Simulation summary

polar orthorhombic (Pca21) Hf0.5Zr0.5O2 with uncompensated vacancies on 1.56% of the O sites, (001) film at +2% biaxial strain, one quasi-random Hf16Zr16O63 cell, uniform polarization reversal with oxygen crossing the cation planes, through Pbcm | PBEsol (remark: the same calculation in r2SCAN+rVV10 missed its lab check; real films switch at far lower fields) | intrinsic E_c from the steepest slope of the path (forward): 14.3 MV/cm | ideal coercive field from the steepest point of the switching energy profile, backward: 14.5 MV/cm
wurtzite AlN with Ca on 8.33% of the cation sites and Ti on 8.33% of the cation sites, (0001) film at -2% biaxial strain, one quasi-random Al40Ca4Ti4N48 cell, uniform polarization reversal through the layered hexagonal structure | r2SCAN+rVV10 (remark: this method missed its lab check; real films switch at far lower fields) | intrinsic E_c from the steepest slope of the path (forward): 41.3 MV/cm | ideal coercive field from the steepest point of the switching energy profile, backward: 40.0 MV/cm